{"compound": "Mg12 N1 O29 W6", "space_group": "Cm", "method": "vdW-DF2", "highest spin magnetic moment among all atomic sites [Bohr magnetons]": 0.492}
{"compound": "Br5 Ce2", "space_group": "P2_1/m", "method": "MS1", "highest spin magnetic moment among all atomic sites [Bohr magnetons]": 1.206}
{"compound": "ThCr2Si2-type RbCo2Se2", "space_group": "I4/mmm", "system": "(101) surface, 11.0 Å film", "method": "HSE06", "highest spin magnetic moment among all atomic sites [Bohr magnetons]": 2.375}
{"compound": "CaCoTeO5", "space_group": "C2/c", "system": "(010) surface, 9.2 Å film", "method": "HSE06", "highest spin magnetic moment among all atomic sites [Bohr magnetons]": 2.598}